Crystal	Space group	Case	Functional	Remark	Largest single-site spin moment (m$_{max}$) [μB]	observed
GaInMn$_{2}$O$_{6}$	No. 146	-	TASK	-	4.396	-
MoTlOI4	C2	sheet, 1 layer	LDA	not the ground state	0.630	-
Hf$_{2}$O$_{8}$TiW	No. 5	$\mathrm{Vac_{Hf}}$ (q = 0), 36 atoms/cell	r²SCAN	doubtful	0.470	-
CrO$_{6}$OsTl	No. 149	-	EV93	-	2.112	-
Ba$_{3}$FeO$_{4}$	No. 167	-	r²SCAN+rVV10	-	3.204	-
Cl$_{3}$KMn	No. 11	-	EV93	not the ground state	4.464	Cl3KMn (β, Pnma): ordered moment 3.78 μB (for Mn, spiral magnetic structure)
NdBr3	Cmcm	sheet, 2 layers	HSE03	-	2.853	-
(110) Ba$_{2}$NaO$_{6}$Ru surface	No. 225	d$_{slab}$ = 5.8 Å	r²SCAN	-	0.513	-
KLi$_{2}$NiO$_{2}$	No. 139	-	HISS	-	0.910	-
HfO$_{4}$V	-	(001)-oriented film, ~10 Å slab cut parallel to {110} of the tetragonal parent structure, with Se occupying the outermost O sites	mBEEF	-	1.817	-
CoMn$_{3}$Se$_{4}$	No. 215	-	HSE06	not the ground state; doubtful	4.383	-
CrF$_{8}$Sc$_{2}$	No. 12	-	r²SCAN	-	3.270	-